Relaxed structures from a DFT study of interstitial Ga near the interface of amorphous Al2O3 on amorphous InGaZn4O7

They can include metastable forms and reference structures, such as a clean host or a free molecule. Learned potentials proposed many of the starting structures, and made any amorphous part.

A periodic cell (Al104Ga23In22O310Zn88, charge +2, net moment 1 μB), relaxed in HSE06:
547
Lattice="11 11 0 -11 11 0 0 0 25.5228" pbc="T T T"
Zn 3.539 4.388 0.044
Al -7.394 12.375 0.016
Al 3.622 12.36 0.04
Zn 3.59 15.42 0.05
O -2.442 7.791 0.129
Zn 0.539 1.319 0.243
O -5.52 14.858 0.159
O 5.558 14.979 0.167
O -2.436 18.769 0.17
Zn 0.577 12.376 0.259
Al -0.311 15.601 0.345
Al -0.33 4.608 0.363
Zn 2.207 7.023 0.4
Zn -0.496 7.922 0.441
Zn -5.925 8.613 0.35
Zn 5.083 8.643 0.361
Zn 2.219 18.006 0.375
Ga -4.402 11.497 0.54
Ga 6.635 11.5 0.496
Zn -0.485 18.921 0.451
O -4.02 9.737 0.559
O 6.992 9.731 0.56
In -3.454 5.818 0.661
In -3.424 16.832 0.674
O -7.804 8.862 0.753
O 3.191 8.862 0.755
O 2.98 5.623 1.407
O -5.003 7.204 1.394
O 5.997 7.206 1.395
Zn 8.611 13.277 1.43
O 2.989 16.635 1.419
Zn -2.387 13.28 1.477
O -7.069 12.885 1.669
O 3.97 12.882 1.689
O -0.581 1.551 1.854
O -0.57 12.565 1.861
O -3.221 3.965 2.068
O -0.141 4.502 2.139
O 0.872 7.62 2.083
In -3.257 8.451 2.095
In 7.74 8.456 2.108
O -4.164 12.373 2.12
O 6.856 12.361 2.098
O -3.239 14.971 2.066
O -0.136 15.496 2.125
O 0.866 18.615 2.092
In -5.299 14.214 2.275
In 5.729 14.21 2.275
Zn 4.453 6.533 2.37
Zn 4.456 17.534 2.383
O -2.381 6.573 2.496
O -2.383 17.576 2.534
Zn 1.367 5.711 2.589
Zn -8.63 8.929 2.615
Zn 2.376 8.937 2.625
Zn 1.365 16.713 2.582
Zn -0.252 10.897 2.837
Zn 10.741 10.89 2.841
O -1.465 9.363 2.93
O -9.315 10.711 2.948
O -1.47 20.361 2.946
O 1.693 10.718 2.965
Ga -7.96 11.977 3.038
Ga 3.058 11.98 3.049
Zn 0.326 2.798 3.171
Zn 0.34 13.811 3.175
O 4.859 4.892 3.305
O 4.872 15.887 3.307
In -2.059 4.838 3.631
Zn -0.485 7.732 3.559
O -7.213 7.928 3.615
O 3.788 7.925 3.611
O -4.053 9.581 3.613
O 6.945 9.585 3.626
In -2.064 15.833 3.641
Zn -0.493 18.724 3.564
O 2.175 2.466 3.792
O -6.61 11.034 3.831
O 4.4 11.028 3.842
O 2.186 13.47 3.793
Zn -4.712 11.655 3.873
Zn 6.304 11.652 3.856
Zn -5.716 8.945 4.439
Zn 5.277 8.954 4.444
O -5.478 13.56 4.365
O 5.549 13.555 4.365
O 1.964 5.473 4.451
O 1.962 16.474 4.45
Ga -2.378 10.006 4.575
Ga 8.622 10.007 4.589
In 3.443 14.873 4.644
O -0.797 3.397 4.699
In 3.437 3.863 4.65
O -0.795 14.4 4.696
Zn -5.245 5.725 4.838
O -0.74 11.151 4.796
O 10.261 11.155 4.803
Zn -5.253 16.729 4.833
O 0.921 8.387 4.876
O 0.913 19.382 4.884
O -1.026 6.306 4.989
O -1.033 17.301 5.009
Zn 2.608 7.328 5.082
Zn 2.604 18.332 5.083
O -3.415 5.037 5.279
O -3.343 11.42 5.343
O -3.427 16.031 5.281
Zn -10.075 10.298 5.38
Zn 0.938 10.306 5.366
O 7.66 11.422 5.354
O -4.666 7.381 5.56
O 6.334 7.38 5.56
In 0.389 4.832 5.734
O -2.076 8.615 5.74
Zn -6.756 11.482 5.718
Zn 4.258 11.491 5.725
In 0.39 15.834 5.739
O -2.081 19.616 5.754
Ga -2.891 6.869 5.9
Zn -1.588 12.551 5.929
Zn 9.41 12.556 5.934
Ga -2.894 17.867 5.904
O 4.641 4.653 6.09
O 4.646 15.648 6.091
O -5.931 9.751 6.193
O 5.069 9.751 6.205
O -8.596 11.237 6.227
O 2.413 11.242 6.222
In -4.562 14.232 6.186
In 6.446 14.227 6.19
In -0.282 7.913 6.608
In -0.287 18.906 6.616
O 1.816 3.597 6.681
O 1.815 14.6 6.685
O 3.246 7.737 6.852
Zn -4.382 10.813 6.905
Zn 6.623 10.812 6.915
O 3.243 18.738 6.856
Zn 1.521 1.681 7.048
O -5.635 12.464 7.015
O 5.372 12.467 7.027
Zn 1.53 12.683 7.049
O -2.82 13.457 7.134
O 8.184 13.46 7.148
Zn -5.668 8.146 7.238
Zn 5.333 8.141 7.237
O 0.564 6.154 7.422
O 0.722 9.5 7.429
Zn 2.803 9.599 7.447
O 0.564 17.152 7.432
O 0.711 20.498 7.437
Zn -8.211 9.594 7.453
O -0.297 1.476 7.602
O -0.294 12.476 7.592
O -2.243 6.931 7.714
O -2.248 17.926 7.719
Zn 4.692 5.127 7.977
Zn 4.691 16.126 7.979
Zn 2.332 6.792 8.237
O -4.744 15.044 8.197
O 6.259 15.049 8.197
Zn 2.334 17.789 8.243
O -4.241 9.644 8.435
O 6.766 9.648 8.449
Ga 1.976 3.846 8.537
O -5.39 6.765 8.54
O 5.614 6.763 8.539
Zn -1.297 13.859 8.539
Ga 1.978 14.847 8.541
Zn -1.299 2.861 8.55
Zn 0.047 10.838 8.649
Zn -6.766 12.187 8.573
Zn 4.241 12.192 8.586
Zn 0.036 21.837 8.657
Zn -3.686 5.632 8.843
Zn -4.005 13.362 8.794
Zn 6.995 13.372 8.811
Zn -3.685 16.628 8.843
O -7.16 10.306 8.935
O 3.845 10.31 8.936
O -8.433 13.136 8.917
O 2.567 13.133 8.913
Zn -0.741 5.716 8.967
Zn -0.737 16.715 8.978
O 3.125 5.131 9.126
In -2.675 8.525 9.138
In 8.328 8.518 9.144
O 3.126 16.131 9.13
O -2.206 4.473 9.347
O -2.202 15.468 9.336
O 0.406 4.014 9.435
O 0.408 15.009 9.442
O -1.479 10.122 9.697
O 9.513 10.122 9.709
O 2.361 7.755 9.85
O -5.315 12.402 9.928
O 5.69 12.406 9.944
O 2.349 18.752 9.856
Zn -5.297 10.242 10.086
Zn 5.712 10.248 10.097
O -2.434 13.036 10.061
O 8.567 13.043 10.084
O -0.53 7.123 10.273
O -9.826 10.961 10.259
O 1.181 10.965 10.256
O -0.539 18.125 10.282
O -3.451 7.095 10.411
Zn -5.463 7.282 10.403
Zn 5.54 7.286 10.399
O -3.45 18.09 10.418
In -8.147 9.613 10.7
In 2.861 9.617 10.7
Ga -2.418 11.373 10.819
Ga 8.574 11.373 10.83
In -8.856 12.687 10.985
In 2.148 12.691 10.988
Ga -2.568 3.677 11.113
Ga 1.108 7.264 11.064
Ga -2.568 14.671 11.096
Ga 1.1 18.261 11.076
Zn 3.487 5.107 11.22
O 4.774 8.848 11.25
Zn 3.479 16.102 11.239
O -6.232 8.846 11.25
O -3.805 10.371 11.348
O -4.388 14.891 11.348
Zn 0.421 4.397 11.397
Zn -0.201 9.966 11.401
O 7.189 10.381 11.379
Ga -5.589 13.471 11.381
Ga 5.409 13.469 11.406
O 6.613 14.887 11.364
Zn 0.419 15.393 11.401
Zn -0.208 20.967 11.415
O -7.285 14.185 11.545
O 3.709 14.18 11.53
Zn -2 6.948 11.719
Zn -2.003 17.956 11.734
O -1.388 4.929 11.847
O -7.533 11.311 11.838
O 3.476 11.316 11.842
O -1.394 15.922 11.845
O -6.049 6.145 11.948
O 4.956 6.146 11.941
O 1.726 5.772 12.053
O 1.211 8.808 12.053
O 1.716 16.769 12.063
O 1.205 19.808 12.062
O 0.741 2.653 12.175
O -1.197 11.416 12.175
O 9.797 11.423 12.183
O 0.74 13.651 12.186
O -1.58 8.63 12.664
O -1.582 19.64 12.679
Zn -4.529 5.292 12.777
O -2.545 13.606 12.842
Zn -4.517 16.303 12.762
O -2.532 2.636 12.899
Zn -6.269 7.847 12.984
Zn 4.755 7.851 12.981
Zn -3.237 9.574 13.004
Zn 7.768 9.588 13.036
Ga -0.807 1.971 13.133
O -5.377 12.625 13.119
O 5.632 12.631 13.148
Ga -0.814 12.967 13.133
Al -6.884 11.527 13.429
Al 4.124 11.532 13.436
O -2.997 6.22 13.612
O -2.994 17.226 13.62
Zn 0.041 8.558 13.695
Zn 0.042 19.559 13.711
Zn -1.325 5.279 13.796
Zn -1.33 16.263 13.792
O 3.033 7.531 13.887
O 3.011 18.529 13.899
Al 2.033 6.073 14.013
Zn -6.701 14.26 14.006
Al 2.005 17.068 14.046
O -4.65 8.325 14.116
O 6.352 8.3 14.138
Ga -3.89 13.421 14.063
Ga 7.117 13.43 14.118
Zn 4.301 14.254 14.085
Zn 1.576 2.678 14.155
O 2.734 4.436 14.238
Zn 1.57 13.665 14.155
O 2.704 15.418 14.248
O 0.216 17.636 14.249
O 0.263 6.65 14.254
O 4.244 9.98 14.349
O 3.194 12.647 14.325
O -7.799 12.654 14.317
O -4.812 15.064 14.319
O 6.181 15.07 14.344
O 0.194 1.247 14.441
O -0.457 3.734 14.4
O -6.756 9.982 14.359
O 0.182 12.232 14.446
O -0.55 14.674 14.412
O -3.77 10.644 14.581
O 7.222 10.62 14.626
Al 2.877 8.915 14.949
O 1.254 9.61 14.859
O 1.252 20.62 14.87
Al -3.422 7.3 14.961
Al -8.13 8.914 14.962
Al -3.406 18.296 14.983
Al -5.171 9.755 15.243
Al 5.803 9.743 15.264
Al -10.631 10.994 15.571
Al 0.381 10.979 15.569
O -3.196 12.892 15.707
O -1.937 7.776 15.827
O 7.798 12.884 15.772
Al -2.841 11.192 15.933
O -1.926 18.779 15.871
O 4.391 5.695 16.014
O 1.883 6.021 16.026
O -1.281 10.393 15.964
O 9.716 10.402 15.965
Al 8.134 11.177 15.989
Al -5.094 15.744 16.037
O 4.329 16.685 16.007
O 1.816 17.009 16.01
Al -0.229 3.773 16.11
Al 2.996 4.431 16.133
Al 0.237 6.692 16.071
O -6.421 14.246 16.123
Al -0.311 14.688 16.12
Al 2.939 15.441 16.149
Al 5.887 15.789 16.052
Al 0.158 17.668 16.076
O -4.235 6.413 16.221
O 4.587 14.246 16.163
O 1.504 3.268 16.264
O 1.449 14.249 16.262
O -4.089 17.321 16.278
O -0.852 5.415 16.618
O -7.797 8.403 16.608
O 3.202 8.406 16.598
O -5.651 11.164 16.554
O 5.337 11.151 16.568
O -0.923 16.348 16.608
O 6.368 8.879 16.716
O -4.489 8.976 16.714
Al -1.267 8.919 16.94
O -3.587 4.183 16.963
O -3.619 15.1 16.984
Al -1.256 19.949 16.976
O 0.342 8.179 17.083
O -10.114 11.545 17.079
O 0.908 11.524 17.078
Al -6.202 12.777 17.054
Al 4.851 12.78 17.099
O 0.332 19.16 17.084
O -1.146 2.882 17.25
O -1.197 13.747 17.296
Al 3.505 6.498 17.379
Al 3.504 17.497 17.395
Al 1.606 2.005 17.521
Al 1.642 12.986 17.51
Al -3.114 13.457 17.483
Al 7.96 13.55 17.511
Al -2.538 16.393 17.486
Al -2.417 5.362 17.552
O 7.739 11 17.731
O -3.206 11.214 17.728
Al -4.563 7.479 17.774
Al 6.416 7.466 17.826
Al 1.94 8.644 17.826
Al 1.921 19.634 17.831
O 3.12 4.705 17.934
O -7.727 12.535 17.929
O 3.298 12.528 17.936
O 3.074 15.726 17.932
Al 6.087 10.245 17.985
Al -4.887 10.298 17.971
O -4.892 13.337 18.165
O 6.174 13.35 18.194
O -5.977 6.599 18.43
O 5.006 6.584 18.443
O -3.209 6.602 18.551
O 2.414 7.18 18.626
O -1.563 9.399 18.635
O -3.236 17.591 18.605
O 2.41 18.18 18.631
O -1.525 20.416 18.671
O -8.789 10.025 18.834
O 2.245 10.025 18.841
O 1.102 2.951 18.923
O 1.112 13.944 18.897
Al -0.814 3.064 19.095
O -1.827 4.574 19.11
O 5.995 8.829 19.096
O -5.023 8.864 19.052
O 8.78 12.898 19.078
Al -0.719 14.119 19.051
O -1.834 15.559 19.096
Al -2.02 11.095 19.222
Al 8.93 11.134 19.23
Al -7.697 11.345 19.241
O 5.095 11.141 19.334
O -5.931 11.165 19.328
Al 3.342 11.35 19.251
O -2.231 12.946 19.284
Al 2.485 4.184 19.449
Al 2.533 15.199 19.489
Al -5.351 14.103 19.67
Al 5.748 14.102 19.709
O -4.548 4.703 20.044
Al -0.994 8.49 20.034
O -4.588 15.675 20.021
O 1.147 5.283 20.087
Al -2.828 5.629 20.144
Al -5.813 5.938 20.057
Al 5.182 5.943 20.075
O 3.951 14.11 20.101
O 1.128 16.262 20.081
Al -2.803 16.644 20.145
Al -1.001 19.5 20.066
O 0.733 8.415 20.152
O -0.34 11.232 20.173
O -7.067 14.027 20.161
O 0.724 19.408 20.154
Al 2.039 6.959 20.334
O 10.653 11.243 20.254
Al 2.014 17.954 20.332
Al -9.84 10.143 20.407
Al 1.187 10.144 20.375
O -1.665 6.993 20.452
Al -5.971 8.638 20.535
O -3.254 10.759 20.506
O -1.643 17.98 20.482
O 3.574 5.55 20.646
Al 5.05 8.648 20.577
O 7.754 10.811 20.556
O 3.569 16.579 20.625
Al -4.913 11.322 20.822
O -8.598 11.434 20.77
O 2.41 11.446 20.775
O -0.462 3.01 20.928
Al 6.11 11.357 20.872
O -4.656 13.074 20.935
O -0.414 13.941 20.922
O -7.691 8.339 20.965
O 3.315 8.329 20.981
Ga -2.787 13.611 20.989
O 5.917 13.085 21.142
O -5.14 7.168 21.16
O 5.848 7.153 21.198
Al 0.558 4.34 21.413
Al 0.588 15.328 21.442
O -1.472 9.192 21.61
O -5.692 9.972 21.641
O -1.498 20.178 21.642
Al -0.262 1.41 21.663
O 5.285 9.996 21.658
Al -0.146 12.298 21.67
Al 4.275 13.654 21.844
Al -7.168 13.783 21.944
O 2.212 3.716 22.046
O -2.61 5.568 22.03
O -2.662 16.554 22.034
O 1.846 6.641 22.137
O 2.206 14.758 22.052
O 1.838 17.638 22.131
Al -1.973 7.305 22.171
Al -2.682 10.378 22.182
Al 8.408 10.495 22.221
Al -1.972 18.308 22.197
O 0.83 10.236 22.315
O -1.865 12.205 22.341
O -10.073 10.094 22.356
Al 3.294 5.398 22.531
O 9.231 12.135 22.523
Al 3.29 16.345 22.503
Al -8.664 11.317 22.565
Al 2.358 11.356 22.579
O -7.018 12.177 22.643
Al -8.021 8.071 22.731
O 3.966 12.162 22.747
Al 2.993 8.081 22.755
O -6.308 15.099 22.806
O 4.726 15.104 22.811
O 1.063 1.639 22.919
O -3.368 8.044 22.934
O -0.235 15.797 22.946
O -0.188 4.772 22.969
Al -5.018 7.25 23.048
O 7.633 7.925 23.028
O -4.171 11.316 22.961
O 6.832 11.334 22.976
O 1.078 12.652 22.958
O -6.777 6.842 23.14
Al 5.987 7.208 23.092
O 4.219 6.843 23.18
O -0.561 7.51 23.244
O -0.558 18.495 23.266
Al -2.048 4.594 23.351
Al -0.401 9.332 23.356
O 3.206 9.867 23.446
Al -5.939 10.565 23.364
Al 5.071 10.575 23.377
O -3.455 14.312 23.443
O 7.56 14.395 23.394
Al -2.063 15.597 23.358
Al -0.387 20.31 23.377
O -7.74 9.876 23.454
Al 7.893 12.67 23.543
Al -3.092 12.574 23.64
Al 0.824 6.375 23.659
Al 0.826 17.367 23.651
Al 1.57 3.29 23.811
Al 1.669 14.291 23.795
O -2.047 10.026 23.852
O 8.96 9.952 23.885
Al -4.99 15.191 24.012
Al 6.057 15.262 23.986
O 2.255 5.091 24.064
O -5.249 8.884 24.072
O 5.738 8.876 24.071
O 2.28 16.106 24.079
O -4.42 5.924 24.156
O 1.934 7.88 24.206
O -4.46 16.844 24.203
O 1.946 18.886 24.2
Al -3.308 8.927 24.546
Al 7.702 8.898 24.557
O -7.98 13.744 24.677
O 3.054 13.763 24.761
O 0.285 9.545 25.048
Al -8.886 9.587 24.988
Al 2.104 9.594 24.999
O -5.954 11.461 25.032
O -1.928 4.763 25.122
O 5.038 11.416 25.066
O 0.416 14.185 25.117
O -1.927 15.742 25.127
O 0.297 20.542 25.078
O 0.384 3.168 25.156
O -2.954 12.405 25.331
O 8.002 12.479 25.264
O 0.332 6.167 25.413
O -8.832 11.347 25.436
O 0.341 17.166 25.411
O 2.17 11.347 25.471
